DFT results

Q: What does MACE-MPA-0 (machine-learned potential) give for PtFe<sub>3</sub>Ir<sub>3</sub> [Cmcm]?
A: The frequency of the lowest Γ-point optical mode (negative values denote imaginary frequencies) is 53.75 cm^-1.

Task: estimate the PET-OMat-S+D3(BJ) (machine-learned potential) result for ordered InP<sub>0.5</sub>As<sub>0.5</sub> [R-3m].
Answer: frequency of the lowest Γ-point optical mode (negative values denote imaginary frequencies) 31.63 cm^-1

Task: estimate the PBEsol result for Co<sub>3</sub>PuC [Pm-3m].
Answer: frequency of the lowest Γ-point optical mode (negative values denote imaginary frequencies) -38.58 cm^-1

Task: estimate the PET-OMat-S (machine-learned potential) result for Bi<sub>2</sub>SnZr<sub>6</sub> [P-62m].
Answer: frequency of the lowest Γ-point optical mode (negative values denote imaginary frequencies) 57.66 cm^-1

Q: What does rVV10 give for C<sub>3</sub>H<sub>5</sub>Br<sub>5</sub>NNb [Pna2<sub>1</sub>] (cell parameters taken from C<sub>3</sub>H<sub>5</sub>Cl<sub>5</sub>NNb)?
A: The frequency of the lowest Γ-point optical mode (negative values denote imaginary frequencies) is 19.31 cm^-1.

Q: What does PET-MAD-S 1.6 (machine-learned potential) give for In<sub>4</sub>Cs<sub>4</sub>Po<sub>3</sub>Te [Cm]?
A: The frequency of the lowest Γ-point optical mode (negative values denote imaginary frequencies) is 28.27 cm^-1.

Q: What does PBEsol give for Cr2AuN [Pmmn] (remark: not the ground state; doubtful)?
A: The frequency of the lowest Γ-point optical mode (negative values denote imaginary frequencies) is -94.75 cm^-1.

Task: estimate the Stillinger-Weber (force field) result for Zn<sub>4</sub>Cd<sub>2</sub>S<sub>5</sub>Se [P3m1].
Answer: frequency of the lowest Γ-point optical mode (negative values denote imaginary frequencies) 41.69 cm^-1